* NiPtIr₂Si₄ [Pm, monoclinic]: SCAN electronic density of states near the Fermi level (within about 0.2 eV) 0.176 states/eV per atom